Simulation summary

ωB97X-D3(BJ) gives the transition state of the gas-phase abstraction Ir(MeCp)(chd) + CH3 → Ir(cyclo[CH2CHCHCHCHCH])(MeCp) + CH4 (doublet path; chd: 1,3-cyclohexadiene) a C-H distance (breaking bond) of 1.28 angstrom, a MBO(C–H) for the breaking bond of 0.55, a r_C–H (forming bond) of 1.42 angstrom and a Mayer bond order of the developing carbon–hydrogen bond of 0.49.